{"compound": "InGa₃Al₂N₆", "space_group": "Cm, monoclinic", "system": "neutral vacant Al site (site 1 of 2), 36-atom cell", "method": "DFT (PBEsol)", "mean radial displacement of the defect's first coordination shell (positive outward) [Å]": 0.296, "largest host-atom relaxation distance [Å]": 0.345}
{"compound": "CaZrNb₂O₈", "space_group": "C2, monoclinic", "system": "neutral vacant Nb site (site 1 of 2), 24-atom cell", "method": "DFT (PBE)", "mean radial displacement of the defect's first coordination shell (positive outward) [Å]": 0.223, "largest host-atom relaxation distance [Å]": 0.428}
{"compound": "KNa₄Cl₅", "space_group": "Immm, orthorhombic", "system": "neutral vacant Na site (site 1 of 2), 30-atom cell", "method": "DFT (PBEsol)", "mean radial displacement of the defect's first coordination shell (positive outward) [Å]": 0.218, "largest host-atom relaxation distance [Å]": 0.290}
{"compound": "AlVC₂", "space_group": "P6₃mc, hexagonal", "system": "neutral vacant vanadium site, 32-atom cell", "method": "DFT (PBEsol)", "mean radial displacement of the defect's first coordination shell (positive outward) [Å]": 0.228, "largest host-atom relaxation distance [Å]": 0.455}
{"compound": "GaAlN₂", "space_group": "Cm, monoclinic", "system": "neutral Ga-on-Al antisite (site 1 of 3), 24-atom cell", "method": "DFT (PBEsol)", "mean radial displacement of the defect's first coordination shell (positive outward) [Å]": 0.042, "largest host-atom relaxation distance [Å]": 0.048}
{"compound": "Ag3Cd", "space_group": "P63/mmc", "system": "neutral Cd vacancy, 24-atom cell", "method": "r2SCAN meta-GGA", "mean radial displacement of the defect's first coordination shell (positive outward) [Å]": -0.043, "largest host-atom relaxation distance [Å]": 0.056}
{"compound": "LaAl₂Ge₂", "space_group": "P3̄m1, trigonal", "system": "neutral Ge-on-Al antisite, under -1.5% of biaxial strain in the (0001) plane, 45-atom cell", "method": "DFT (PBEsol)", "mean radial displacement of the defect's first coordination shell (positive outward) [Å]": 0.024, "largest host-atom relaxation distance [Å]": 0.092}
{"compound": "Ag₂CuAl₂", "space_group": "Immm, orthorhombic", "system": "neutral vacant Cu site, 35-atom cell", "method": "DFT (PBE)", "mean radial displacement of the defect's first coordination shell (positive outward) [Å]": 0.000, "largest host-atom relaxation distance [Å]": 0.080}
{"compound": "Ge₃Si₃N₈", "space_group": "C2, monoclinic", "system": "neutral vacant Ge site (site 1 of 2), 28-atom cell", "method": "DFT (PBE)", "mean radial displacement of the defect's first coordination shell (positive outward) [Å]": 0.081, "largest host-atom relaxation distance [Å]": 0.164}
{"compound": "LaIn₃", "space_group": "Pm3̄m, cubic", "system": "neutral La-on-In antisite, 32-atom cell", "method": "r2SCAN meta-GGA", "mean radial displacement of the defect's first coordination shell (positive outward) [Å]": 0.062, "largest host-atom relaxation distance [Å]": 0.109}
{"compound": "HfTiSi₄", "space_group": "P2/c, monoclinic", "system": "neutral vacant Ti site, 24-atom cell", "method": "DFT (PBE)", "mean radial displacement of the defect's first coordination shell (positive outward) [Å]": -0.038, "largest host-atom relaxation distance [Å]": 0.173}
{"compound": "WMoSe₄", "space_group": "Pmma, orthorhombic", "system": "neutral vacant Se site (next to 2 Mo and 1 W), 24-atom cell", "method": "rVV10", "mean radial displacement of the defect's first coordination shell (positive outward) [Å]": -0.061, "largest host-atom relaxation distance [Å]": 0.075}
{"compound": "In₃Al₂P₂As₃", "space_group": "Cm, monoclinic", "system": "neutral In-on-P antisite (next to 1 Al and 3 In), 30-atom cell", "method": "DFT (PBE)", "mean radial displacement of the defect's first coordination shell (positive outward) [Å]": 0.192, "largest host-atom relaxation distance [Å]": 0.333}
{"compound": "SnHfNb2S8", "space_group": "P3m1", "system": "neutral S vacancy (site 8 of 8), 48-atom cell", "method": "PBE+D3(BJ)", "mean radial displacement of the defect's first coordination shell (positive outward) [Å]": -0.057, "largest host-atom relaxation distance [Å]": 0.713}
{"compound": "IrCoAl₂", "space_group": "P4/mmm, tetragonal", "system": "neutral vacant Co site, 32-atom cell", "method": "DFT (PBEsol)", "mean radial displacement of the defect's first coordination shell (positive outward) [Å]": -0.049, "largest host-atom relaxation distance [Å]": 0.049}
{"compound": "LiMnO₂", "space_group": "Fddd, orthorhombic", "system": "neutral vacant Mn site, 32-atom cell", "method": "DFT (PBEsol)", "mean radial displacement of the defect's first coordination shell (positive outward) [Å]": 0.142, "largest host-atom relaxation distance [Å]": 0.431}